Calculated properties

When a native zirconium interstitial (Zr$_{i}$) in Al$_3$Zr [I4/mmm, tetragonal] (Al3Zr-type structure) is calculated with r²SCAN (remark: another form may be the real one), the point-defect relaxation volume from a 200-site supercell calculation is 29.2 Å³ and the nearest defect atom–Al distance is 2.60 Å.

When CH$_3$N(CH$_3$)CH$_2$CN(CH$_2$)CH$_3$ on Si-terminated NiSi$_2$(111) is calculated with rev-vdW-DF2, the nearest-neighbour C_ads–Si_surf distance is 1.91 Å, the nearest-neighbour C_ads–Ni_surf distance is 2.08 Å, the nearest-neighbour N_ads–Si_surf distance is 2.01 Å, the maximum C-N bond length within the adsorbate is 1.52 Å and the carbon–carbon bond length in the adsorbate is 1.52 Å.

When the etch step (*Br)2(*O)2HfBr2 → the surface without it + HfBr4(g) (HfBr4 leaving; once the site has reacted with 4 HBr) on clean amorphous HfO$_2$ surface (cell area 1.19 nm²) is calculated with RPBE//r²SCAN+rVV10 (remark: not checked against measurements; it's only for a move to another site; one patch of a glass that a learned potential made), the ΔE$_r$ for forming the adsorbed products, before they desorb is -0.64 eV.

When an individual In atom on an uncovered InP(110) substrate is calculated with transition-state theory on rev-vdW-DF2 with r²SCAN+rVV10's prefactor (remark: the same calculation in r2SCAN+rVV10 missed its lab check on barriers; only a scale, as the barrier is under 3 kT), the single-path hopping rate in the most favorable direction at 400 °C is 7.3e+10 s⁻¹.

We ran RPBE on PtAl2 [Fm-3m] (fluorite-type structure, in tension along [110], other stresses relaxed) and found that its tensile stress (true) at 1% extension is 1.16 GPa, its tensile stress (true) at 2.5% extension is 3.03 GPa, its tensile stress (true) at 5% extension is 6.50 GPa, its tensile stress (true) at 7.5% extension is 10.2 GPa, its tensile stress (true) at 10% extension is 13.5 GPa and its tensile stress (true) at 12.5% extension is 16.2 GPa.

We ran r²SCAN on an extra Ca atom in organosilicate glass (SiCOH) with one methyl group to three Si (charge +2, mean over cells) (remark: the glass is a bond-switching model) and found that its Bader charge on the calcium (Ca) atom at the migration transition state is 1.73 e, its saddle-point net spin moment for migration is 0 μB, its Ca nearest-neighbor distance at the top of the migration barrier is 2.35 Å and its host strain energy at the saddle point of the hop is 1.58 eV.

When the reaction Ir(EtCp)(chd)* + H* → Ir(chd)* + EtCpH* on Ir(111) (EtCpH: 1-ethylcyclopentadiene, chd: 1,3-cyclohexadiene) is calculated with r²SCAN+rVV10//rev-vdW-DF2 (remark: the same calculation in rev-vdW-DF2 missed its lab check; the path may rise further; only an estimate, as no saddle converged), the barrier height from the separately adsorbed reactants is 1.53 eV.

We ran optB88-vdW//rev-vdW-DF2 on Al(CH$_3$) adsorbed on Al-terminated θ-CuAl$_2$(001) (A = 1.46 nm²) (remark: not checked against measurements; at best metastable in rev-vdW-DF2) and found that its adlayer formation energy per adsorbate at 10.9/nm², with bulk Al, gaseous CH$_4$ and gaseous H$_2$ as reference states is 0.53 eV.

When the reaction O-H* + HfI4 → O-HfI3* + HI (first ligand exchange) on α-phase Al$_2$O$_3$(0001) surface after hydroxylation, with an areal density of bridging OH of 15.3 nm⁻² (surface supercell of 1.37 nm²) is calculated with transition-state theory on HSE06-D3(BJ)//r²SCAN+rVV10 (remark: r2SCAN+rVV10 missed its lab check on barriers; a lower path may exist; a more strongly bound state lies off this path), the log10 of the surface reaction rate constant in s⁻¹, starting from the adsorbed state, at 100 °C is -1.2, the log10 of the surface reaction rate constant in s⁻¹, starting from the adsorbed state, at 200 °C is 1.9, the log10 of the surface reaction rate constant in s⁻¹, starting from the adsorbed state, at 300 °C is 3.9 and the log10 of the surface reaction rate constant in s⁻¹, starting from the adsorbed state, at 400 °C is 5.4.

We ran ωB97X-D3(BJ) on gaseous SbCl2I⁺ (doublet, cation of: dichloroiodoantimony) and found that its harmonic vibrational frequency of mode 1 of 6 (ascending order) is 89 cm-1, its harmonic vibrational frequency of mode 2 of 6 (ascending order) is 114 cm-1, its harmonic vibrational frequency of mode 3 of 6 (ascending order) is 134 cm-1, its harmonic vibrational frequency of mode 4 of 6 (ascending order) is 188 cm-1, its harmonic vibrational frequency of mode 5 of 6 (ascending order) is 374 cm-1 and its harmonic vibrational frequency of mode 6 of 6 (ascending order) is 430 cm-1.

When Sn substituting for Ru at the (10$\bar{1}$1) coherent twin boundary in Ru [P6$_3$/mmc, hexagonal] is calculated with r²SCAN, the Sn Bader charge, tighter site in the fault plane is 0.59 e, the distance from Sn to its nearest atom, on the tighter site in the fault plane is 2.621 Å, the tin Bader net charge away from the fault (bulk-like site) is 0.63 e, the d$_{NN}$(Sn) far from the fault is 2.716 Å and the relaxation volume Ω$_{rel}$ in the bulk-like region distant from the fault is 6.0 Å³.

When Co(acac)2* → Co(CH$_3$C(O)CHC(CH$_2$)O)(acac)* + H* on Co(0001) (acac: acetylacetonate) is calculated with harmonic transition-state theory on RPBE//rev-vdW-DF2 (remark: it probably has a faster way to split; the reactant is unbound in this method, so this means little), the log10(k$_f$/s⁻¹) at 200 °C is 7.6, the log10(k$_f$/s⁻¹) at 300 °C is 8.5 and the log10(k$_f$/s⁻¹) at 400 °C is 9.1.

When a Si atom (bonded to 4 O at 1.59 to 1.63 Å; 2.7 Å from the defect's centre; 2.2 Å into the amorphous SiO2 from the interface) at an O vacancy (charge +2; 3.0 Å into the amorphous SiO2 from the interface) in a stack of a-SiO$_2$/a-InGaZnO$_4$ stack is calculated with PBEsol ΔSCF on HSE06 geometries (remark: atoms' shifts narrowly missed their lab check; one small model of the interface; includes a wider rearrangement of the stack; atoms move off their sites; the frozen core made Si's shifts 12% too large in test molecules), the final-state contribution to the Si 2p core-level shift relative to the mean line inside defect-free amorphous SiO$_2$ is -0.13 eV.

We ran r²SCAN ΔSCF on r²SCAN+rVV10 geometries on a C atom (in a molecule with no bond to the surface; bonded to 3 H and O; one of 3 alike) of intact adsorbed SiPh(OMe)3 on amorphous SiO$_2$ with 4.1 Si-CH$_3$ groups/nm² (surface coverage 0.69 nm⁻²) (remark: its lab check passed, but had no case like this; one small patch, and a learned potential made the glass) and found that its C 1s core-electron binding energy (CEBE) from the adsorbate-free substrate's vacuum level on a scale anchored to one measured line is 291.48 eV.

We ran HSE06 ΔSCF on r²SCAN geometries on a carbon–phosphorus defect pair (C$_{Si}$–P$_{Si}$) in β-Si$_3$N$_4$ (charge -3, atom: N with 1 P at 1.53 Å and 1 Si at 1.64 Å, 1.5 Å from the defect) (remark: such values missed their lab check) and found that its N 1s XPS chemical shift vs. the equivalent site in the defect-free crystal is -3.10 eV and its N 1s core-level binding energy shift relative to the average over N sites in the perfect crystal is -3.00 eV.

We ran scalar-relativistic r²SCAN on an isolated pair of neutral I and Cs atoms (lowest electronic state found) and found that its ε$_{HOMO}$(R = 2.4 Å) is -4.10 eV, its ε$_{HOMO}$(R = 2.6 Å) is -4.57 eV and its ε$_{HOMO}$(R = 2.8 Å) is -4.81 eV.

We ran r²SCAN+rVV10 on In/1H-MoTe$_2$ monolayer with one upper-face Te monovacancy (one In atom, no substrate) (remark: not checked against measurements; assumes that the spin changes freely) and found that its permeation barrier through the sheet from the upper side, relative to the adsorption site where the atom lands is 3.70 eV and its crossing barrier from the lower face to the upper face, with the landed adatom as initial state is 2.64 eV.

When a single Sb atom adsorbed on free-standing pentagonal PdSe$_2$ monolayer is calculated with HSE (remark: not checked against measurements), the binding energy of the free neutral atom to the sheet (positive if bound) is 1.42 eV.

We ran rev-vdW-DF2 on gaseous Zr(C14H24N)(C7H7) (C14H24N has SMILES Cc1c(C(C)(C)C)[n-]c(C(C)(C)C)c1C, C7H7 has SMILES C1=CC=C[CH-]C=C1) (from the crystal with space group P212121, 4 formula units per primitive cell) and found that its μ is 2.91 D, its average Zr-N bond distance is 2.336 Å and its average Zr-C bond distance is 2.411 Å.

When the gas-phase dissociation GeMe(OH)⁻ → Ge(OH)⁻ + CH3 is calculated with ωB97M-V//ωB97X-D3(BJ) (remark: not checked against measurements), the dissociation energy at 0 K is 2.48 eV.

When the gas-phase oxidative addition Rh(acac)(cod) + H2 → RhH2(acac)(cod) (acac: acetylacetonate, cod: 1,5-cyclooctadiene) is calculated with ωB97M-V//ωB97X-D3(BJ), the Eckart-barrier tunneling enhancement factor at the highest saddle point at 100 °C is 1.6, the Eckart-barrier tunneling enhancement factor at the highest saddle point at 200 °C is 1.4, the Eckart-barrier tunneling enhancement factor at the highest saddle point at 300 °C is 1.2 and the Eckart-barrier tunneling enhancement factor at the highest saddle point at 400 °C is 1.2.

When the reaction SiClI3* → SiI3* + Cl* on Si-terminated tetragonal MoSi2(112) is calculated with rev-vdW-DF2 (remark: the barrier may be far too high, as the path may not begin at the reactant's lowest pose; DFT didn't follow the whole path; an earlier saddle may be higher), the Cl-Si bond length in the transition state (breaking bond) is 3.03 Å, the magnitude of the imaginary vibrational wavenumber at the saddle point, slab kept rigid is 19 cm-1, the Bader charge on the adsorbate in the transition state (net) is -1.11 e and the zero-point energy correction to the forward activation energy is 0.00 eV.

We ran HSE on S on O's site in bixbyite In2O3 [Ia-3] (charge +3, spin 1/2, about C1 symmetry, nucleus: In with 6 O at 2.11 to 2.22 Å, 4.84 Å from the atom with the most spin) (remark: this charge is never the stable one; the isotropic part lacks core polarization) and found that its smallest-magnitude principal component of the indium-115 hyperfine interaction is -67.4 MHz, its A(¹¹⁵In) principal value (second largest in magnitude) is -75.0 MHz and its A(¹¹⁵In) principal value (largest in magnitude) is -76.2 MHz.

We ran ωB97M-V//ωB97X-D3(BJ) on the gas-phase dissociation iPrCpH → iPrCp + H (parent molecule: 1-isopropylcyclopentadiene) (remark: not checked against measurements) and found that its bond dissociation energy D_0 is 3.39 eV.